compound	space group	method	softest optical mode frequency at q = 0 (negative if unstable) [cm⁻¹]
Fe₂CoPt₂Ni₃	Pmmm, no. 47	MACE-MPA-0 (machine-learned potential)	97.47
BeZn6Se7	R3m	PET-OMat-S (machine-learned potential)	29.83